{"formula": "amorphous Al2O3 surface with an OH density of 7.2 nm⁻²", "case": "reaction [C4H9O3P]H* + MoCl5 → [C4H9O3P]MoCl4* + HCl at a full inhibitor layer of butylphosphonic acid (bound by BuPO3H2 + OH* → PC4H10O3* + H2O; 5.4 per nm²), less one molecule per cell,, 1.11 nm² surface unit cell", "xc": "rev-vdW-DF2//r2SCAN+rVV10", "remark": "not checked against measurements; a chelated product may be lower; one patch of a glass that a learned potential made; the reference layer relaxed to a lower form; the slab has a lower form", "overall reaction energy, separated reactants to separated products [eV]": -0.59}